DFT results

Formula; Space group; System; Theory; Remark; Result
dissociative electron capture by gaseous GaCl₃(NH₃) to give GaCl₂(NH₃) + Cl⁻; -; -; PBE0-D3(BJ)//ωB97X-D3(BJ); not checked against measurements; thermochemical threshold Eth(0 K) 0.90 eV
a-In-Ga-O (cation ratio In:Ga = 3:1); -; O atom (of those within 4 Å) whose 1s level changes most at an O vacancy (charge 0); r²SCAN with a full core hole; "such values missed their lab check; a learned potential made the glass; some sites may ionize in a larger cell; some sites aren't minima in HSE06; some sites include a lasting rearrangement of the glass"; "mean O K-edge XAS centroid shift over 14 sites, relative to the same atom in the defect-free structure 0.00 eV; minimum signed shift among 14 sites of the O K-edge NEXAFS centroid from that of the same atom in the defect-free cell -0.33 eV; defect-induced shift of the O K-edge XAS centroid for the same atom (highest of 14 sites) 0.34 eV; spread (1 s.d.) of the shift in the centre of gravity of the O K-edge absorption among 14 sites 0.18 eV; change in centroid energy of an atom's O K-edge absorption on introducing the defect, averaged over the 5 sites with a first coordination shell of 2 In and 1 Ga 0.06 eV; shift of the centroid of the O K-edge absorption (relative to the same atom without the defect, mean over the 4 sites where it's bonded to 3 In) 0.01 eV"
amorphous InGaZnO₄ with a low mass density of 4.75 g cm⁻³; -; "Ga atom (neighbours O at 1.83, 1.86, 1.86 and 1.86 Å; nearest metal In at 2.99 Å; 4.88 Å from the defect) at an O vacancy (charge +1; the missing O was bonded to 2 In and 1 Ga; nearest metals In at 1.8 Å, Ga at 2.0 Å, Zn at 3.0 Å, In at 3.1 Å and Ga at 3.4 Å)"; r²SCAN; "a learned potential made the glass; this form is never the stable one in HSE06"; "s-like net spin within the atom's PAW radius 0.001 electrons; p contribution to the atom's net spin in its projector augmented-wave (PAW) sphere 0.002 electrons; net spin of d character in the atom's projector augmented-wave sphere 0.001 electrons"
initially unpassivated NiAl(110) with nitrogen adsorbed to an areal density of 1.1 atoms/nm²; -; removal of one surface atom as Ni(g), 0.92 nm² supercell; rev-vdW-DF2//r²SCAN+rVV10; "not checked against measurements; an upper bound"; minimum removal energy over the sites sampled, any ligands coming from the surface 5.54 eV
PF₃-covered Ru/Si-terminated RuSi(110) in the CsCl structure; -; supercell area of 0.97 nm²; RPBE//rev-vdW-DF2; not checked against measurements; "ΔE_ads per adsorbate (mean, 1.0 nm^-2, negative = exothermic) -0.98 eV; ΔE_ads per adsorbate (mean, 2.1 nm^-2, negative = exothermic) -0.94 eV; ΔE_ads per adsorbate (mean, 3.1 nm^-2, negative = exothermic) -0.91 eV; ΔE_ads per adsorbate (mean, 4.1 nm^-2, negative = exothermic) -0.84 eV; ΔE_ads per adsorbate (mean, 5.1 nm^-2, negative = exothermic) -0.41 eV; ΔE_ads per adsorbate (mean, 6.2 nm^-2, negative = exothermic) 0.07 eV"
monoclinic hafnia; P2₁/c; As-for-O substitution, minimum-energy configuration at every charge state; r²SCAN; not checked against measurements; "defect relaxation volume in charge state +1 at EF = E_VBM 8.8 Å³; relaxation volume at charge +1, Fermi level at the bottom of the conduction band 9.7 Å³; biaxial strain coefficient of the formation energy ((001) plane, tensile strain positive) in charge state +1, Fermi energy at the valence-band maximum -301 meV/%; formation energy strain slope, uniaxial tension ∥ [100], q = +1, EF − E_VBM = 0 -60 meV/%"
the gas-phase ion-pair formation e⁻ + YCl3 → YCl2⁺ + Cl⁻ + e⁻; -; -; B2GP-PLYP-D3(BJ)//ωB97X-D3(BJ); not checked against measurements; thermochemical threshold Eth(0 K) 8.35 eV
the gas-phase reaction Al(OEt)3 → Al(OH)(OEt)2 + C2H4; -; -; ωB97M(2)//PBE0-D3(BJ); not checked against measurements; ΔH‡ (298 K), one step 265.8 kJ mol⁻¹
α-cristobalite SiO2(101) with 4.9 single silanols per nm²; -; "N atom (in Br2H2HfN; bonded to 2 H and Hf; accepting an H bond from O) of the adsorbed product of the step O-HfBr3* + NH3 → O-HfBr2(NH2)* + HBr (earlier: HfBr4 binds at O-H and loses Br as HBr), coverage 0.61 per nm²"; HSE06 ΔSCF on r²SCAN+rVV10 geometries; "its lab check passed, but had no case like this; the product may have lower forms"; BE(N 1s) relative to E_vac of the surface prior to adsorption (single-line experimental calibration) 403.93 eV
NH₂/NH-terminated amorphous Si₃N₄ (4.3 NH₂/nm², 4.3 NH/nm²); -; "reaction N-H* + HfCp2Cl2 → N-Hf(C5H5)2Cl* + HCl (HfCp2Cl2 = dichlorobis(cyclopentadienyl)hafnium) at a full inhibitor layer of acetylacetone (enol) (bound by Hacac + NH2* → C5H7O2* + NH3; 3.4 per nm²), surface cell area 1.16 nm², p = 10 Pa"; transition-state theory on r²SCAN+rVV10; "not checked against measurements; from a constrained structure, not a true saddle; its edge-sharing tetrahedra may be unusually reactive; one patch of a glass that a learned potential made; the final products' energy is unknown; the slab has a lower form; with estimated vibrations"; "log10(r_net / s⁻¹) per site at 150 °C, competing reactions neglected -101.0; log10(r_net / s⁻¹) per site at 250 °C, competing reactions neglected -82.2; log10(r_net / s⁻¹) per site at 350 °C, competing reactions neglected -69.4"
gas-phase ion-pair formation e⁻ + Ru(PhEt)(dmbd) → Ru(PhEt)⁻ + dmbd⁺ + e⁻; -; PhEt: ethylbenzene, dmbd: 2,3-dimethylbutadiene; r²SCAN-D4//ωB97X-D3(BJ); not checked against measurements; thermochemical threshold Eth(0 K) 11.29 eV
dissociation of adsorbed SiIOC(CH₃)(CHC(CH₃)(O)) into adsorbed SiOC(CH₃)(CHC(CH₃)(O)) and an adsorbed I atom on the Ni/Si-terminated (111) surface of NiSi; -; -; r²SCAN+rVV10//rev-vdW-DF2; "not checked against measurements; the surface itself rearranges"; ΔEr (each adsorbed species calculated separately) -0.43 eV
gas-phase ion-pair formation e⁻ + Cu(OEt) → Cu⁻ + OEt⁺ (rearranged) + e⁻; -; -; PBE0-D3(BJ)//ωB97X-D3(BJ); not checked against measurements; thermochemical threshold Eth(0 K) 7.57 eV
diamond cubic Si; Fd-3m; C on Si's site next to a vacancy of Si, charge -2, atom: C with 3 Si at 1.86 to 1.87 Å, part of the defect; r²SCAN ΔSCF; "such values missed their lab check; the ground state's spin is unsure; one k-point can split like atoms by about 0.3 eV"; "C 1s core-level binding energy shift relative to substitutional C on the Si site in charge state 0 -2.39 eV; C 1s BE shift due to initial-state effects, relative to the C-on-Si defect at q = 0 -2.34 eV; core-hole screening contribution to the C 1s binding-energy shift with respect to substitutional C_Si with charge 0 -0.05 eV"
the gas-phase reaction SeMe → Se + Me; -; -; CCSD(T)//PBE0-D3(BJ); -; bond dissociation enthalpy at 298 K 257.7 kJ mol⁻¹
gaseous LaS; -; name: lanthanum monosulfide; ωB97X-D3(BJ); -; La–S distance 2.373 Å
In-Ga-Zn oxide (amorphous, 2:2:1 metal atomic ratio); -; In atom (bonded to 5 O at 2.09 to 2.27 Å) (the lower in coupling of 2 such), pristine structure from quench run 7; LAK on r²SCAN geometries; "such values missed their lab check, which had only other elements; a learned potential made the glass"; ¹¹⁵In C_Q -148 MHz
SiO₂/4H-SiC stack with (0001) and (000-1) interfaces (model 3); -; "O atom (bonded to 1 C at 1.46 Å and 1 Si at 1.65 Å with an angle of 110°; 0.6 Å into the amorphous SiO2 from the interface at the C face (000-1) of 4H-SiC) in a stack"; HSE; one small model of the interface; IAO partial charge on O in the ground state -0.66 e
gaseous Cl2⁻; -; doublet, anion of: chlorine; ωB97X-D3(BJ); -; "charge on each chlorine atom by Hirshfeld partitioning -0.50 e; spin population (Hirshfeld) of each chlorine atom 0.50"
tetragonal (P42/nmc) Hf0.5Zr0.5O2 with Ga on 3.12% of the cation sites, Sc on 3.12% of the cation sites and compensating vacancies on 1.56% of the O sites; -; stress-free, one quasi-random Hf15Zr15GaScO63 cell; HSE06 on r²SCAN+rVV10 geometries; not checked against measurements; computed electronic band gap (counting any defect levels) 5.75 eV
bare W(110); -; "reaction [C5H7O2]* + Mo(PhEt)2 → [C5H7O2]Mo(PhEt)* + PhEt (Mo(PhEt)2 = bis(ethylbenzene)molybdenum) at a full inhibitor layer of acetylacetone (enol) (bound by Hacac → C5H7O2* + ½ H2; 2.7 per nm²), 1.48 nm² cell"; rev-vdW-DF2//r²SCAN+rVV10; not checked against measurements; reaction energy from the separated reactants to the separated products 1.78 eV
zinc-blende AlP; F-43m; In on Al's site, neutral, 1e20 defects/cm³; HSE06 (partly with r²SCAN force constants) + T-matrix and Boltzmann transport; the same calculation in r2SCAN missed its lab check; "κ_lat(200 K) 64.9 W/(m K); κ_lat(400 K) 37.4 W/(m K); κ_lat(600 K) 26.4 W/(m K)"
NH₂/H-terminated AlN(10-10), with one NH₂ per surface Al and one H per surface N; -; "reaction N-AlMe(OiPr)* + H → N-Al(OiPr)(CH2)* + H2 (hydrogen abstraction by a radical; following N-H* + AlMe2(OiPr) → N-AlMe(OiPr)* + CH4; the grafted Al is bonded to one N and one NH2 of the surface), 0.93 nm² supercell"; transition-state theory on r²SCAN+rVV10; not checked against measurements; "decadic logarithm of the rate per available site in 1/s, from the gas phase over the barrier, at 1 Torr and 100 °C 5.5; decadic logarithm of the rate per available site in 1/s, from the gas phase over the barrier, at 1 Torr and 200 °C 5.4; decadic logarithm of the rate per available site in 1/s, from the gas phase over the barrier, at 1 Torr and 300 °C 5.4; decadic logarithm of the rate per available site in 1/s, from the gas phase over the barrier, at 1 Torr and 400 °C 5.4; log10 k_ads→TS (k in s⁻¹) at 100 °C 10.5; log10 k_ads→TS (k in s⁻¹) at 200 °C 11.0"
bare (0001)-oriented ruthenium surface; -; "surface Ru atom (bonded to 9 Ru, and to N of the adsorbate; 0.1 Å above the adsorbate-free surface's top heavy atom; one of 3 alike) beside the adsorbed product of the step NMe2* → NMe* + CH3* (earlier: NMe2 is adsorbed alone), coverage = 0.99/nm2"; PBEsol ΔSCF on r²SCAN+rVV10 geometries; "its lab check passed, but had no case like this; the product may have lower forms"; "Ru 3d5/2 binding energy (referenced to the Fermi level, calibrated to one measured line) 279.89 eV; Ru 3d5/2 binding energy shift relative to the substrate peak -0.10 eV"